Computed values

PBEsol run on ordered In₀.₇₅Al₀.₂₅N [Pm, #6], +1.5% biaxial strain in the (001) plane finished: calculated band gap Eg = 0.3 eV